Calculations on the (110) surface of SrV3O8 [C2/m] (9.3 Å film) with SOGGA (remark: doubtful: it includes the strain energy of another functional's geometry) yield an E_surf of 0.96 J m⁻². With MACE-MPA-0 (machine-learned potential), we obtain for the orthorhombic In2GaAs3(110) surface [C222_1] (t_film = 11.3 Å) an E_surf of 0.69 J m⁻².